| compound | space group | case | theory | remark | result | experiment |
|---|---|---|---|---|---|---|
| TiRuAl₅ | #123 | - | LAK | - | average DOS within approximately ±0.2 eV of the Fermi level 0.372 states/eV per atom | - |
| YCoIn₅ | #123 | - | LDA | - | average DOS within approximately ±0.2 eV of the Fermi level 0.327 states/eV per atom | - |
| Sr₂Ag₂PSb | #187 | at 0.5 gigapascals | N12 | - | average DOS within approximately ±0.2 eV of the Fermi level 0.052 states/eV per atom | - |
| FeB-type TiB | - | +4.5% [100] uniaxial strain, lateral dimensions fixed | PBEsol | - | average DOS within approximately ±0.2 eV of the Fermi level 0.513 states/eV per atom; strain-induced change in total energy 26.66 meV/atom; applied uniaxial stress (σ > 0 for tension) 17.57 GPa | - |
| Ti₂Se₃ | #166 | -1% strain applied along the [112̄0] axis | optB88-vdW | - | average DOS within approximately ±0.2 eV of the Fermi level 1.113 states/eV per atom; strain-induced change in total energy 0.685 meV/atom; applied uniaxial stress (σ > 0 for tension) -0.888 GPa | - |
| TiCoNi₂Al₄ | #123 | - | WC | - | average DOS within approximately ±0.2 eV of the Fermi level 0.539 states/eV per atom | - |
| Cr₃B₄ | #71 | - | r²SCAN+rVV10 | - | average DOS within approximately ±0.2 eV of the Fermi level 0.590 states/eV per atom | - |
| Zr2PdNiSi4 | Pm | - | r2SCAN | - | average DOS within approximately ±0.2 eV of the Fermi level 0.517 states/eV per atom | - |
| V₈Ta | #139 | +1.5% (001) biaxial strain | MVS | - | average DOS within approximately ±0.2 eV of the Fermi level 1.484 states/eV per atom | - |
| Ti₃Ni₄ | #139 | - | BEEF-vdW | - | average DOS within approximately ±0.2 eV of the Fermi level 1.127 states/eV per atom | - |
| A15 W | - | -2% strain applied along the [111] axis | AM05 | doubtful: the average over energy may be far from the value at the Fermi level itself, and can even change the other way | average DOS within approximately ±0.2 eV of the Fermi level 0.364 states/eV per atom | - |
| Zr₂B₃ | #63 | - | r²SCAN+SOC | - | average DOS within approximately ±0.2 eV of the Fermi level 0.356 states/eV per atom | - |
| SrEu₄Mg | #123 | in the unit cell of SrCa₄Mg | PBEsol | doubtful: the average over energy may be far from the value at the Fermi level itself, and can even change the other way | average DOS within approximately ±0.2 eV of the Fermi level 1.622 states/eV per atom; degree of spin polarisation around EF 53.81 % | - |
| HfPtGe | #189 | - | WC | - | average DOS within approximately ±0.2 eV of the Fermi level 0.358 states/eV per atom | - |
| Ca₂TeSeS₂ | #25 | - | rev-vdW-DF2 | - | average DOS within approximately ±0.2 eV of the Fermi level 0.336 states/eV per atom | - |
| TaAlN | #129 | - | LDA | - | average DOS within approximately ±0.2 eV of the Fermi level 0.387 states/eV per atom | - |
| Mn₃Ir₄Ga | #47 | -2.4% (001) biaxial strain | TASK | - | average DOS within approximately ±0.2 eV of the Fermi level 0.601 states/eV per atom; degree of spin polarisation around EF 38.69 %; maximum spin magnetic moment on a single atom 3.747 Bohr magnetons | - |
| 1T-TiSeS | - | - | SCAN+rVV10 | - | average DOS within approximately ±0.2 eV of the Fermi level 0.168 states/eV per atom; mean Fermi speed 2.803 10⁵ m/s | - |
| VMoNi₈ | #83 | +1.6% [100] uniaxial strain, lateral dimensions fixed | r²SCAN+SOC | - | average DOS within approximately ±0.2 eV of the Fermi level 1.118 states/eV per atom | - |
| SrSiS₃ | #221 | - | LDA | - | average DOS within approximately ±0.2 eV of the Fermi level 0.371 states/eV per atom | - |
| Ti₂WMoC₄ | #12 | - | r²SCAN+D3(BJ) | - | average DOS within approximately ±0.2 eV of the Fermi level 0.308 states/eV per atom | - |
| Mg₃Y₃RhAgAu | #174 | - | LDA | - | average DOS within approximately ±0.2 eV of the Fermi level 0.854 states/eV per atom | - |
| Pb₃CdSe₄ | #123 | -4.5% strain applied along the [110] axis | PBEsol | - | average DOS within approximately ±0.2 eV of the Fermi level 0.061 states/eV per atom; strain-induced change in total energy 26.82 meV/atom; applied uniaxial stress (σ > 0 for tension) -7.551 GPa | - |
| Fe₃Al₂Sn | #164 | - | WC | - | average DOS within approximately ±0.2 eV of the Fermi level 1.045 states/eV per atom; degree of spin polarisation around EF -47.32 %; maximum spin magnetic moment on a single atom 0.393 Bohr magnetons | - |
| ScNiNS | #123 | - | revTPSS | - | average DOS within approximately ±0.2 eV of the Fermi level 0.396 states/eV per atom; mean Fermi speed 5.509 10⁵ m/s | - |
| MnZn | #123 | in the unit cell of MnAl | r²SCAN+SOC | - | average DOS within approximately ±0.2 eV of the Fermi level 0.634 states/eV per atom; maximum spin magnetic moment on a single atom 3.614 Bohr magnetons; maximum absolute site-resolved orbital moment m_orb 0.001 Bohr magnetons | unstrained Mn0.50Zn0.50 (alloy, β1, CsCl type, Pm-3m): ordered moment 3.4 μB (for Mn, canted, total Mn moment, neutron diffraction) |
| NbCu₂Al | #123 | - | LDA (VWN)+SOC | doubtful | average DOS within approximately ±0.2 eV of the Fermi level 0.548 states/eV per atom; mean Fermi speed 5.337 10⁵ m/s | - |
| HfNiSi₂ | #31 | in the unit cell of NiPtSi₂ | r2SCAN | - | average DOS within approximately ±0.2 eV of the Fermi level 0.281 states/eV per atom | - |
| Ta₃Nb₄ | #160 | - | PBEsol | - | average DOS within approximately ±0.2 eV of the Fermi level 1.411 states/eV per atom | - |
| Ta₄V₅ | #139 | - | HSE06 | - | average DOS within approximately ±0.2 eV of the Fermi level 1.205 states/eV per atom | - |
| IrNi₂Cu₂Al₅ | #99 | - | PBEsol+SOC | - | average DOS within approximately ±0.2 eV of the Fermi level 0.272 states/eV per atom | - |
| MoRu5 | Cmmm | at 3 GPa | r2SCAN | - | average DOS within approximately ±0.2 eV of the Fermi level 1.055 states/eV per atom | - |